Relaxed structures from a DFT study of an ordered monolayer of the phosphonic acid C8H19O3P (R-PO(OH)2 → RPO3H* + ½ H2, R = octyl) on bare Ru(10-10)

They can include metastable forms, forms that only their symmetry keeps from distorting, and reference structures, such as a clean host or a free molecule. Many lattices were held, and may come from another functional. Learned potentials proposed many of the starting structures, and made any amorphous part.

A slab (8 C, 18 H, 3 O, 1 P and 16 Ru atoms), relaxed in rev-vdW-DF2 with the first 8 atoms held:
46
Lattice="-2.697 4.2518 0 -2.697 -4.2518 0 0 0 42" pbc="T T F"
Ru -2.697 -3.189 1
Ru -2.697 1.063 1
Ru -4.045 -1.063 1.779
Ru -1.349 -1.063 1.779
Ru -4.045 1.063 3.336
Ru -1.349 1.063 3.336
Ru -2.697 -1.063 4.114
Ru -2.697 3.189 4.114
Ru -2.699 -3.19 5.719
Ru -2.696 1.062 5.721
Ru -4.046 -1.063 6.507
Ru -1.348 -1.064 6.499
Ru -4.054 1.068 8.015
Ru -1.342 1.057 8.015
Ru -2.696 -1.055 8.788
Ru -2.698 3.178 8.781
O -2.756 -0.894 10.847
O -2.613 2.991 10.873
H -3.808 1.542 11.365
P -4.077 -0.68 11.601
O -4.278 0.866 11.925
H -3.717 -2.497 13.044
C -3.99 -1.443 13.229
H -3.413 2.464 13.469
H -3.138 -0.978 13.759
C -2.586 2.903 14.049
H -2.847 3.964 14.226
H -2.039 1.164 15.213
H -1.808 -2.806 15.429
C -2.472 2.169 15.388
C -3.819 2.007 16.094
H -1.758 2.697 16.051
H -1.589 -1.25 16.24
H -3.203 0.321 17.3
H -0.315 0.441 17.423
C -3.719 1.291 17.441
C -2.379 -3.204 18.101
H -3.074 1.878 18.124
H -2.909 -2.238 18.219
H -4.451 -0.607 19.342
H -1.595 -0.506 19.446
C -4.983 0.356 19.461
C -0.957 0.114 20.099
H -4.357 0.966 20.139
H -1.489 1.065 20.269
H -0.871 -0.399 21.07

A slab (8 C, 18 H, 3 O, 1 P and 16 Ru atoms), relaxed in rev-vdW-DF2 with the first 8 atoms held:
46
Lattice="-2.697 4.2518 0 -2.697 -4.2518 0 0 0 42" pbc="T T F"
Ru -2.697 -3.189 1
Ru -2.697 1.063 1
Ru -4.045 -1.063 1.779
Ru -1.349 -1.063 1.779
Ru -4.045 1.063 3.336
Ru -1.349 1.063 3.336
Ru -2.697 -1.063 4.114
Ru -2.697 3.189 4.114
Ru -2.699 -3.187 5.72
Ru -2.697 1.063 5.719
Ru -4.047 -1.058 6.507
Ru -1.35 -1.059 6.498
Ru -4.039 1.078 8.014
Ru -1.358 1.067 8.015
Ru -2.697 -1.074 8.784
Ru -2.7 3.191 8.786
O -2.646 3.423 10.829
O -2.784 -1.184 10.891
H -4.321 1.589 11.441
P -4.035 -0.635 11.609
O -3.866 0.902 11.998
H -1.61 1.719 12.957
C -4.164 -1.465 13.199
H -0.844 -0.912 13.448
H -3.194 -1.37 13.719
C -2.622 3.309 14.061
H -5.11 0.099 14.365
H -3.164 1.428 14.974
C -2.866 2.444 15.298
H -2.167 -1.05 15.666
H -1.918 2.319 15.857
C -1.233 -1.23 16.232
H -0.907 -0.234 16.592
H -4.566 1.13 17.066
C -1.536 -2.13 17.431
H -3.525 -1.36 17.807
H -3.296 1.934 17.992
C -2.592 -1.554 18.374
H -2.259 -0.564 18.744
H -0.543 0.805 19.19
C -2.907 -2.461 19.565
H -2.211 2.573 19.958
H -1.977 -2.654 20.131
C -3.968 -1.877 20.5
H -3.631 -0.92 20.932
H -1.5 1.692 21.333

A slab (8 C, 18 H, 3 O, 1 P and 16 Ru atoms), relaxed in rev-vdW-DF2 with the first 8 atoms held:
46
Lattice="-2.697 4.2518 0 -2.697 -4.2518 0 0 0 42" pbc="T T F"
Ru -2.697 -3.189 1
Ru -2.697 1.063 1
Ru -4.045 -1.063 1.779
Ru -1.349 -1.063 1.779
Ru -4.045 1.063 3.336
Ru -1.349 1.063 3.336
Ru -2.697 -1.063 4.114
Ru -2.697 3.189 4.114
Ru -2.697 -3.191 5.72
Ru -2.696 1.061 5.719
Ru -4.044 -1.06 6.507
Ru -1.35 -1.06 6.499
Ru -4.038 1.076 8.014
Ru -1.354 1.065 8.015
Ru -2.696 -1.076 8.785
Ru -2.697 3.184 8.783
O -2.641 3.47 10.808
O -2.796 -1.217 10.918
H -1.691 -2.584 11.348
P -4.026 -0.554 11.575
O -3.773 1.002 11.771
H -1.508 0.978 12.889
C -4.248 -1.13 13.272
H -2.633 3.269 13.439
H -2.76 -2.646 13.703
C -1.163 1.692 13.657
H -3.732 -0.406 13.925
H -1.683 -0.807 14.887
H -2.885 1.429 14.931
C -1.782 1.358 15.019
C -1.414 -0.004 15.602
H -0.317 -0.07 15.732
H -1.496 2.143 15.747
H -3.199 -0.202 16.809
H -2.016 -2.43 16.869
C -2.101 -0.268 16.943
C -1.747 -1.615 17.569
H -1.839 0.543 17.65
H -3.347 2.569 17.701
H -3.53 -1.789 18.779
C -2.434 -1.854 18.915
H -5.032 0.219 18.874
C -2.07 -3.198 19.543
H -2.167 -1.036 19.608
H -3.684 0.989 19.736
H -2.592 -3.355 20.5

A slab (16 C, 36 H, 6 O, 2 P and 40 Ru atoms), relaxed in rev-vdW-DF2 with the first 20 atoms held:
100
Lattice="2.697 8.5036 0 -5.394 4.2518 0 0 0 42" pbc="T T F"
Ru 0 1.063 1
Ru -2.697 5.315 1
Ru 0 5.315 1
Ru -2.697 9.566 1
Ru 0 9.566 1
Ru -4.045 3.189 1.779
Ru -1.348 3.189 1.779
Ru -4.045 7.441 1.779
Ru -1.349 7.441 1.779
Ru 1.348 7.441 1.779
Ru -1.349 1.063 3.336
Ru -4.045 5.315 3.336
Ru -1.349 5.315 3.336
Ru 1.349 5.315 3.336
Ru -1.349 9.566 3.336
Ru -2.697 3.189 4.114
Ru 0 3.189 4.114
Ru -2.697 7.441 4.114
Ru 0 7.441 4.114
Ru -2.697 11.692 4.114
Ru 0.001 1.064 5.715
Ru -2.697 5.329 5.722
Ru 0 5.319 5.72
Ru -2.698 9.562 5.722
Ru 0.002 9.556 5.724
Ru -4.039 3.184 6.492
Ru -1.354 3.193 6.491
Ru -4.046 7.443 6.508
Ru -1.347 7.441 6.513
Ru 1.347 7.438 6.509
Ru -4.036 5.329 8.017
Ru -1.35 5.326 8.032
Ru 1.35 5.303 8.03
Ru -1.348 9.546 8.04
Ru 1.34 9.558 8.017
Ru -2.701 3.185 8.706
Ru -2.665 11.707 8.744
Ru -0.036 3.196 8.78
Ru 0.02 7.427 8.826
Ru -2.712 7.455 8.826
O -0.078 2.748 10.792
O -2.687 12.139 10.806
O 0.26 7.106 10.867
O -2.987 7.674 10.948
H -4.364 4.671 11.349
H -3.099 9.267 11.475
P -4.155 6.867 11.584
P 1.59 7.185 11.629
O -3.711 5.359 11.732
O -3.268 10.034 12.115
H 0.673 9.984 12.376
H -0.205 4.966 12.573
H -0.629 8.861 12.791
C 0.355 9.234 13.125
H -1.203 3.659 13.18
C 1.353 8.069 13.177
C 0.924 3.226 13.259
C -0.26 4.2 13.364
H 2.35 8.411 13.505
H -3.542 7.954 13.616
H -3.386 3.237 13.907
H -4.638 6.593 13.898
H 1.021 7.32 13.917
H -1.28 6.692 14.117
H -1.83 10.484 14.405
C 0.24 9.873 14.513
C -0.288 4.869 14.737
H -2.375 5.441 14.706
C -0.85 10.935 14.652
H -1.48 1.808 14.796
H 0.696 5.344 14.926
C -1.393 5.912 14.897
H 0.05 9.074 15.257
H -0.396 4.097 15.524
H -4.567 4.888 15.562
H -2.343 8.422 15.739
C -3.585 3.023 16.063
H 2.418 7.856 16.066
H -2.604 3.482 16.294
C -4.687 4.058 16.287
C -1.387 6.557 16.285
H -3.462 7.17 16.289
H -0.392 7.009 16.474
C -2.469 7.615 16.489
H -1.013 10.706 16.796
H -1.502 5.766 17.052
H -0.317 2.255 17.224
H -3.447 10.098 17.349
C -4.704 4.63 17.705
H 1.283 9.461 17.742
C -0.421 1.405 17.92
H 0.84 4.594 17.949
H -3.722 5.089 17.924
C -2.463 8.227 17.89
H -1.469 8.671 18.088
C -3.551 9.283 18.084
H -4.82 3.8 18.427
H -2.588 7.422 18.638
H -0.413 1.809 18.944
H -3.513 9.73 19.09

A slab (16 C, 36 H, 6 O, 2 P and 40 Ru atoms), relaxed in rev-vdW-DF2 with the first 20 atoms held:
100
Lattice="-10.788 4.2518 0 -2.697 -4.2518 0 0 0 42" pbc="T T F"
Ru -2.697 -3.189 1
Ru -10.788 1.063 1
Ru -8.091 1.063 1
Ru -5.394 1.063 1
Ru -2.697 1.063 1
Ru -9.439 -1.063 1.779
Ru -6.742 -1.063 1.779
Ru -4.045 -1.063 1.779
Ru -1.348 -1.063 1.779
Ru -9.439 3.189 1.779
Ru -4.045 -3.189 3.336
Ru -12.136 1.063 3.336
Ru -9.439 1.063 3.336
Ru -6.742 1.063 3.336
Ru -4.045 1.063 3.336
Ru -8.091 -1.063 4.114
Ru -5.394 -1.063 4.114
Ru -2.697 -1.063 4.114
Ru -10.788 3.189 4.114
Ru -8.091 3.189 4.114
Ru -2.692 -3.191 5.708
Ru -10.789 1.058 5.718
Ru -8.094 1.061 5.717
Ru -5.399 1.07 5.719
Ru -2.702 1.064 5.711
Ru -9.443 -1.063 6.507
Ru -6.747 -1.052 6.505
Ru -4.051 -1.063 6.501
Ru -1.349 -1.064 6.504
Ru -9.437 3.178 6.507
Ru -4.038 -3.198 8.035
Ru -12.176 1.036 7.988
Ru -9.396 1.053 8.014
Ru -6.783 1.081 8.012
Ru -4.007 1.097 7.997
Ru -2.7 -1.053 8.708
Ru -8.084 -1.125 8.808
Ru -10.79 -0.998 8.842
Ru -5.357 -1.032 8.784
Ru -10.817 3.143 8.793
H -2.685 -3.326 10.569
O -4.812 -0.178 10.637
O -10.913 2.396 10.706
O -7.906 -1.807 10.823
O -10.863 -0.212 10.778
O -2.237 -3.153 11.444
H -7.253 -0.139 11.411
P -5.38 1.027 11.415
P -11.424 1.098 11.365
O -6.929 0.763 11.684
H -5.447 -2.217 12.347
H -2.598 0.297 12.632
H -9.063 2.074 12.639
C -5.759 -3.032 13.027
C -4.591 1.076 13.032
H -9.015 0.378 13.116
C -11.003 1.226 13.106
C -9.497 1.344 13.346
H -11.531 2.128 13.465
H -4.896 0.162 13.573
H -11.44 0.359 13.633
H -5.054 1.928 13.563
H -3.372 -1.839 13.916
H -3.259 -3.548 14.331
H -7.258 2.633 14.276
C -5.271 -2.745 14.45
C -3.759 -2.603 14.619
H -5.759 -1.815 14.808
H -7.164 0.949 14.795
C -9.166 1.761 14.779
C -7.665 1.912 15.013
H -9.673 2.721 15.007
H -2.938 0.707 15.126
H -9.583 1.025 15.494
H -1.47 -1.325 15.653
H -8.088 -1.013 15.895
C -3.398 -2.228 16.059
H -12.174 1.219 16.102
C -1.904 -2.082 16.336
H -3.906 -1.278 16.319
H -5.294 1.549 16.403
C -7.298 2.366 16.425
C -8.488 -1.739 16.631
H -10.492 -0.919 16.643
H -3.821 -2.987 16.746
H -7.702 1.647 17.163
H -10.436 3.467 17.418
H -6.166 -0.437 17.488
C -1.605 -1.683 17.783
H -10.37 1.759 17.903
H -6.077 -2.122 18.043
C -8.095 -1.293 18.039
H -2.123 -0.731 18.008
C -10.9 2.711 18.075
C -6.583 -1.157 18.213
H -8.588 -0.329 18.266
H -2.047 -2.435 18.463
H -5.795 2.234 18.774
H -10.715 3.013 19.117
H -6.315 -0.809 19.223

A slab (16 C, 36 H, 6 O, 2 P and 40 Ru atoms), relaxed in rev-vdW-DF2 with the first 20 atoms held:
100
Lattice="2.697 8.5036 0 -5.394 4.2518 0 0 0 42" pbc="T T F"
Ru 0 1.063 1
Ru -2.697 5.315 1
Ru 0 5.315 1
Ru -2.697 9.566 1
Ru 0 9.566 1
Ru -4.045 3.189 1.779
Ru -1.348 3.189 1.779
Ru -4.045 7.441 1.779
Ru -1.349 7.441 1.779
Ru 1.348 7.441 1.779
Ru -1.349 1.063 3.336
Ru -4.045 5.315 3.336
Ru -1.349 5.315 3.336
Ru 1.349 5.315 3.336
Ru -1.349 9.566 3.336
Ru -2.697 3.189 4.114
Ru 0 3.189 4.114
Ru -2.697 7.441 4.114
Ru 0 7.441 4.114
Ru -2.697 11.692 4.114
Ru 0 1.051 5.724
Ru -2.698 5.313 5.718
Ru -0.003 5.322 5.723
Ru -2.695 9.571 5.722
Ru -0.001 9.565 5.72
Ru -4.042 3.186 6.51
Ru -1.347 3.184 6.497
Ru -4.05 7.443 6.492
Ru -1.347 7.442 6.508
Ru 1.345 7.44 6.505
Ru -4.052 5.302 8.022
Ru -1.347 5.318 8.023
Ru 1.344 5.328 8.03
Ru -1.342 9.576 8.031
Ru 1.348 9.555 8.032
Ru 0.002 3.187 8.711
Ru -2.727 7.444 8.75
Ru -2.663 3.193 8.809
Ru -0.014 7.446 8.809
Ru -2.69 11.675 8.802
O -2.668 3.576 10.884
O -2.734 7.189 10.853
O -0.184 7.544 10.861
O -2.478 11.49 10.903
H -3.744 6.043 11.233
H -2.101 9.895 11.443
P -4.04 3.843 11.529
O -4.467 5.363 11.453
P -1.497 7.71 11.634
O -1.758 9.199 12.09
H -1.647 5.774 12.972
C -1.332 6.812 13.19
C -4.025 3.483 13.302
H -0.247 6.769 13.388
H 2.11 8.676 13.382
H 2.081 6.918 13.548
H -3.91 8.077 13.457
H -0.878 10.996 13.472
H -3.37 4.237 13.773
C -2.761 12.076 13.857
H -4.002 6.44 14.113
C -3.594 7.449 14.312
C -2.069 7.398 14.399
H -1.689 8.416 14.588
H -0.702 4.381 14.811
H 0.629 8.946 15.209
H -1.787 6.799 15.285
C -2.839 12.252 15.373
H -0.708 2.744 15.475
C -0.319 3.767 15.649
C -4.188 7.997 15.611
H -4.952 4.641 15.665
H 0.55 7.239 15.663
C 1.113 8.175 15.842
H -3.803 9.023 15.78
H -2.369 11.392 15.889
H -2.772 4.939 16.179
H -3.816 7.392 16.462
H -2.78 3.304 16.833
C -2.398 4.325 17.018
C -0.872 4.301 16.971
H -0.901 9.626 17.007
H -0.48 5.323 17.148
C 0.967 8.584 17.307
H -1.12 0.987 17.492
H -1.094 7.958 17.554
C -0.482 8.869 17.701
H -0.488 3.683 17.807
H 1.383 7.796 17.963
H -4.064 4.873 18.328
C -2.962 4.857 18.334
H -2.613 5.886 18.528
H -2.423 10.575 18.805
C -0.644 9.365 19.137
H -2.642 4.235 19.185
H -2.771 8.908 19.316
H 0.023 10.233 19.295
C -2.084 9.758 19.463
H -0.297 8.583 19.836
H -2.19 10.102 20.503

A slab (16 C, 36 H, 6 O, 2 P and 40 Ru atoms), relaxed in rev-vdW-DF2 with the first 20 atoms held:
100
Lattice="2.697 8.5036 0 -5.394 4.2518 0 0 0 42" pbc="T T F"
Ru 0 1.063 1
Ru -2.697 5.315 1
Ru 0 5.315 1
Ru -2.697 9.566 1
Ru 0 9.566 1
Ru -4.045 3.189 1.779
Ru -1.348 3.189 1.779
Ru -4.045 7.441 1.779
Ru -1.349 7.441 1.779
Ru 1.348 7.441 1.779
Ru -1.349 1.063 3.336
Ru -4.045 5.315 3.336
Ru -1.349 5.315 3.336
Ru 1.349 5.315 3.336
Ru -1.349 9.566 3.336
Ru -2.697 3.189 4.114
Ru 0 3.189 4.114
Ru -2.697 7.441 4.114
Ru 0 7.441 4.114
Ru -2.697 11.692 4.114
Ru 0 1.063 5.728
Ru -2.696 5.313 5.704
Ru 0.004 5.318 5.713
Ru -2.691 9.571 5.717
Ru 0.003 9.565 5.727
Ru -1.351 3.192 6.499
Ru -4.036 7.442 6.497
Ru -1.347 7.446 6.5
Ru 1.349 7.447 6.52
Ru -1.348 11.69 6.507
Ru -1.375 1.099 8.032
Ru -4.033 5.306 7.992
Ru -1.333 5.323 7.995
Ru 1.35 5.279 8.039
Ru -1.376 9.569 8.031
Ru 0.021 3.184 8.756
Ru -2.693 7.429 8.818
Ru -0.001 7.416 8.752
Ru -2.694 11.675 8.755
Ru -2.714 3.285 8.862
O -1.29 1.73 10.176
H -0.271 5.171 10.468
O 0.127 8.027 10.739
O -2.642 6.781 10.8
O -3.036 4.224 10.965
O -2.795 12.364 11.03
H -4.476 4.194 11.086
P 1.254 8.987 11.099
O -0.67 5.13 11.392
P -2.223 5.463 11.457
H -1.064 10.311 12.016
C 0.868 9.612 12.747
H -1.125 8.761 12.845
H -1.323 2.082 12.86
C -0.662 9.762 12.886
H -4.151 6.984 12.995
C -2.435 5.692 13.234
H -4.555 5.305 13.409
H -1.698 6.467 13.513
H 1.268 8.924 13.511
H -3.073 10.914 13.465
C -3.848 6.127 13.626
H -2.133 4.761 13.746
H -3.383 3.017 14.146
C -1.071 10.483 14.17
C -2.588 10.513 14.376
H -2.966 9.477 14.483
H -0.127 3.724 14.828
H 0.347 7.456 14.986
H -0.59 10.002 15.044
C -3.957 6.514 15.102
H -0.719 2.101 15.206
H -3.175 7.26 15.338
C 0.067 2.836 15.463
H -2.642 12.381 15.462
C -2.996 11.339 15.597
H -3.739 5.633 15.737
C 0.896 7.104 15.883
H 0.542 6.07 16.064
H -1.527 8.411 16.502
H -2.464 10.959 16.492
H -1.632 4.697 16.621
C -0.084 3.218 16.934
H 0.906 9.012 16.899
H -2.242 3.073 16.957
C 0.533 7.985 17.081
H 0.703 3.946 17.214
C -1.46 3.802 17.252
C -0.966 8.03 17.372
H 0.089 2.325 17.565
H -1.357 7.024 17.601
H 1.075 7.621 17.974
H -1.196 8.682 18.23
H -3.242 5.639 18.44
H -3.824 3.988 18.748
C -1.651 4.173 18.722
C -3.046 4.722 19.019
H -0.886 4.918 19.012
H -1.459 3.281 19.347
H -3.171 4.967 20.084
